First-principles data

We ran r2SCAN meta-GGA on an Os_Hf center in monoclinic HfO2 [P2_1/c] (spin-polarized, total moment 2 μB at charge state 0 and 1 μB at charge state -1) (remark: such barriers missed their lab check, and real ones can be far lower) and found that its classical electron-capture energy barrier from the crossing of the configuration-coordinate curves, initial charge 0 is 0.32 eV and its electron capture barrier from Marcus theory (initial charge state 0) is 0.29 eV. We ran r2SCAN meta-GGA on a H_i center in beta-Si3N4 (total spin moment of 0 μB in the +1 charge state and 1 μB in the 0 charge state, with a metastable structure in the +1 charge state) (remark: a lower electronic state was found; one charge is never the lowest (negative U); one vibration describes it poorly; such barriers missed their lab check, and real ones can be far lower) and found that its ΔE_b for hole capture, q = 0 (classical, from potential energy curves along the configuration coordinate) is 0.28 eV.